First-principles data

Formula, Space group, Case, Functional, Remark, Result
cubic Ta, "Im3̄m, no. 229", "C bound to a monovacancy, C 6-fold coordinated to Ta, vacancy creation included, relative to C in diamond", RPBE on rescaled r2SCAN geometries, not checked against measurements, solution energy (without zero-point energy) 1.39 eV
"aqueous Sn(OH)₃-OSn(OH)₃ + F⁻ reaction (Sn–O cleavage, SnO₂ cluster model)", -, "explicit solvation by 3 extra H2O, etchant conc. 1 M, alternate mechanism to the lowest found, via initial addition of the new ligand to the metal", LC-ωPBE-D3(BJ)/SMD//B3LYP-D4, "this method missed its lab check; the metal has fewer neighbors than in many solids, so may react far more easily than its film; the metal may hold too few waters; ωB97M-V's barriers on metals are below measured ones; forms with a further bridge, which can be much lower, were left out", Gibbs energy barrier at 25 °C (largest rise from the reactants or any minimum reached first) 49.7 kJ/mol
one H atom on free-standing monolayer h-BN with a divacancy, -, as landed, RPBE-D3(0) on r2SCAN+rVV10 geometries, -, net spin moment 1 μB
bilayer of H-WSTe (Te-W-S from the bottom) on WSe2 in AbA AcA stacking, -, "site letters run upward, cations lowercase and anions uppercase, layers constrained to equal in-plane lattice constants", rev-vdW-DF2, not checked against measurements; sensitive to the choice of valence shells, energy relative to AbA BaB stacking 81.54 meV per unit cell; interlayer spacing between the facing atomic planes 3.926 Å
[Ga(C₂H₃N₃)(OH)(H₂O)₄]2+ cation in aqueous media, -, "octahedral, singlet, ligand bound by 1 ring N, protonated at ring N; ligand, in any protonation state: 1,2,3-triazole", B3LYP-D4/C-PCM with no outer waters, -, highest harmonic wavenumber 3818 cm-1
monoclinic HfO2, P21/c, "N on O's site next to N on O's site, charge +3, spin 1/2, on the O site with 3 Hf at a mean 2.08 Å and the O site with 3 Hf at a mean 2.08 Å, about C1 symmetry, nucleus: Hf with 5 O at 2.00 to 2.11 Å and 2 N at 2.28 to 2.33 Å, 2.28 Å from the atom with the most spin", HSE06, the isotropic part lacks core polarization, isotropic ¹⁷⁷Hf hyperfine coupling a -27.4 MHz; axial ¹⁷⁷Hf hyperfine coupling b (A∥ = a + 2b) 10.2 MHz
orthorhombic Lu₃Ni₂Ge₃, "Cmcm, no. 63", "r2SCAN-relaxed structure, a < b < c", LAK, -, "product ρλ of resistivity and mean free path (constant mean free path, along a) 21.6 ×10⁻¹⁶ Ω m²; product ρλ of resistivity and mean free path (constant mean free path, along b) 30.8 ×10⁻¹⁶ Ω m²; product ρλ of resistivity and mean free path (constant mean free path, along c) 42.8 ×10⁻¹⁶ Ω m²; product ρλ of resistivity and mean free path (constant mean free path, from the conductivity's mean over directions) 29.4 ×10⁻¹⁶ Ω m²"
pristine Ru(0001), -, "reaction HfCl4 → HfCl3* + Cl* at a full inhibitor layer of hexafluoroacetylacetone (enol) (bound by Hhfac → C5HO2F6* + ½ H2; 2.5 per nm²), lateral cell area: 1.57 nm²", r2SCAN+rVV10, "not checked against measurements; the inhibitors move aside, over an unknown barrier; the top may be a constrained point on the way into the layer", "transition-state energy (relative to the separated reactants) 0.05 eV; shift of the transition-state energy by the inhibitor (inhibited less uninhibited surface, each at its best site) 2.87 eV"
gaseous CFI, -, name: fluoroiodomethylene, ωB97M-V//ωB97X-D3(BJ), -, C 2p share of the extra electron's orbital in the relaxed anion 81 %; F 2p share of the extra electron's orbital in the relaxed anion 10 %; I 5p share of the extra electron's orbital in the relaxed anion 6 %; root-mean-square radius of the extra electron's orbital in the relaxed anion 1.4 Å
"initially bare Au(100), after adsorbing 3.0 Br per nm²", -, 1.34 nm² cell, r2SCAN+rVV10, -, number of broken back bonds in the cell 0.0
cubic RuSi, "Pm3̄m, no. 221", diffusion of interstitial sulfur, RPBE + harmonic transition-state theory on rescaled r2SCAN geometries and vibrations, "not checked against measurements; the small cell strains the interstitial, raising its energy; the small cell strains the saddle, raising its energy; most of the impurity would be trapped at vacancies, so a measured diffusivity would be lower", log10 of the diffusivity in m²/s (100 °C) -20.2; log10 of the diffusivity in m²/s (400 °C) -14.3; log10 of the diffusivity in m²/s (800 °C) -11.6; activation energy of diffusion (Arrhenius slope at 400 °C) 0.98 eV; log10 of the diffusion prefactor D0 in m²/s (400 °C) -7.0
wurtzite Al0.75Sc0.25N with Y on 8.33% of the cation sites, -, "stress-free, one quasi-random Al32Sc12Y4N48 cell", r²SCAN, the same calculation in HSE06 missed its lab check, calculated band gap (counting any defect levels) 3.7 eV
Ga₂O₃ in the amorphous phase, -, "Ga atom (bonded to 5 O at 1.87 to 2.13 Å), undefected host, quenched structure no. 4", LAK on r2SCAN geometries, such values missed their lab check; a learned potential made the glass, quadrupole coupling C_Q of ⁷¹Ga -26.4 MHz
gas-phase dissociative ionization e⁻ + TaCl4(NHtBu) → TaCl4⁺ + NHtBu + 2 e⁻, -, -, ωB97M-V//ωB97X-D3(BJ), not checked against measurements, thermochemical threshold energy at 0 K 10.64 eV
Ia-3 phase of In₂O₃ in which niobium substitutes for 6.25% of the indium atoms (1.9×10²¹ dopants per cm³), -, "neutral dopants periodically arranged on sites of symmetry 2 with 6-fold oxygen coordination, undoped lattice constants from r2SCAN, SOC omitted", r²SCAN, "not checked against measurements; another form is close in energy, and other methods may prefer it", share of the conduction band edge on Nb 1.0 %; spin splitting of the conduction band edge (minority minus majority) 0.015 eV
orthorhombic ZrPdSi, "Pnma, no. 62", "DFT-r2SCAN optimised structure, b_0 < a_0 < c_0", LAK + Boltzmann transport with a constant mean free path, "the same calculation in r2SCAN missed its lab check; its Fermi surface is small, so slight doping could change this greatly", ordinary weak-field Hall coefficient at 295 K (negative if electron-like) (field along a) -181 ×10⁻¹⁰ m³/C; ordinary weak-field Hall coefficient at 295 K (negative if electron-like) (field along b) 83.6 ×10⁻¹⁰ m³/C; ordinary weak-field Hall coefficient at 295 K (negative if electron-like) (field along c) 57.4 ×10⁻¹⁰ m³/C; ordinary weak-field Hall coefficient at 295 K (negative if electron-like) (averaged over directions) -13.4 ×10⁻¹⁰ m³/C
a-In–Ga–Zn–O with cation ratio In:Ga:Zn = 3:1:1, -, "O atom (bonded to 4 In; 2.96 Å from the defect) at an O vacancy holding two H (charge 0; as two H on metals; the missing O was bonded to 3 In; nearest metals In at 2.0 Å, In at 2.2 Å, In at 2.5 Å, Zn at 2.6 Å and In at 3.6 Å)", HSE06 on r2SCAN geometries, such values missed their lab check; a learned potential made the glass, quadrupole coupling C_Q of ¹⁷O -2.21 MHz
reaction AlH(CH₃)₂F* + IrF₅* → Ir(CH₃)F₅* + AlH(CH₃)F* on the Al/Ir-terminated IrAl(110) surface, -, -, harmonic transition-state theory on r2SCAN+rVV10//rev-vdW-DF2, "the same calculation in rev-vdW-DF2 missed its lab check on barriers; a bond is so stretched that an adsorbate may be little more than its pieces; the barrier may be far too high, as the path may not begin at the reactant's lowest pose; only an estimate, as no saddle converged", "log10 of the forward rate constant in s⁻¹ (200 °C, per site at unit coverages) -5.2; log10 of the forward rate constant in s⁻¹ (300 °C, per site at unit coverages) -1.7; log10 of the forward rate constant in s⁻¹ (400 °C, per site at unit coverages) 0.7; log10 of the backward rate constant in s⁻¹ (300 °C, per site at unit coverages) 4.2"
"hydroxylated (1̄11) surface of monoclinic ZrO₂, with 4.5 bridging OH groups per nm²", -, "reaction C4H9O2* + H* → C4H10O2 at a full inhibitor layer of butanal (bound by butanal + H* → C4H9O*; 3.0 per nm²), lateral cell area: 1.33 nm²", transition-state theory on optB88-vdW//r2SCAN+rVV10, r2SCAN+rVV10 missed its lab check on layers' densities and losses; the reference surface relaxed to a lower form, "log10 of the net rate per site in s⁻¹, ignoring competing reactions (150 °C) -10.3; log10 of the net rate per site in s⁻¹, ignoring competing reactions (250 °C) -4.7; log10 of the net rate per site in s⁻¹, ignoring competing reactions (350 °C) -1.0; log10 of the net rate per site in s⁻¹, ignoring competing reactions (450 °C) 1.7"
w-Al₀.₆₇Sc₀.₃₃N:B with B at 16.7% of cation sites, -, "unstressed, disorder represented by a single Al₂₄Sc₁₆B₈N₄₈ quasirandom cell", r2SCAN+rVV10, -, static permittivity perpendicular to c (at fixed strain) 11.19; static permittivity along c (at fixed strain) 16.51
one Sr atom on defect-free freestanding single-layer 1T-HfSe₂, -, -, HSE06+rVV10 on r2SCAN+rVV10 geometries, not checked against measurements; may not be converged, barrier to pass through the sheet from where it lands 5.35 eV
CFCl⁺ + I + 2e⁻ channel in electron ionization of gaseous CFClI, -, -, PBE0-D3(BJ)//ωB97X-D3(BJ), not checked against measurements, thermochemical threshold energy at 0 K 11.43 eV
reaction TaH2(Cp)* → TaH(Cp)* + H* on N-terminated ε-TaN(10-11), -, -, RPBE//rev-vdW-DF2, this method puts whole depositions too far uphill, reaction energy (each species adsorbed separately) 0.01 eV
1T-HfS₂, "P3̄m1, no. 164", "Liᵢ, at the chemical-potential limit giving the lowest formation energy, Δμ(Li) = -1.66 eV (elemental reference)", r2SCAN+rVV10 with HSE06 band edges + a hydrogenic model with r2SCAN's band mass, a lower state may be missing; not checked against measurements, formation energy with Fermi level at valence band top (charge 0) 0.18 eV